Simulation summary

* melt-quenched amorphous InGaZnO4 (quench rate 3 K/ps), O atom (bonded to 2 In and 2 Zn; 3.25 Å from the defect) at an O vacancy holding one H (charge -1; as H on metal; the missing O was bonded to 2 In, 1 Ga and 1 Zn; nearest metals Zn at 1.7 Å, Ga at 1.7 Å, In at 2.0 Å, In at 2.3 Å and Zn at 3.2 Å): LAK on r2SCAN geometries (remark: such values missed their lab check; a learned potential made the glass; it may ionize in a larger cell; metals trap two of the electrons, and in HSE06 such forms are almost never as stable as charge +1) nuclear quadrupole coupling constant C_Q of ¹⁷O 2.78 MHz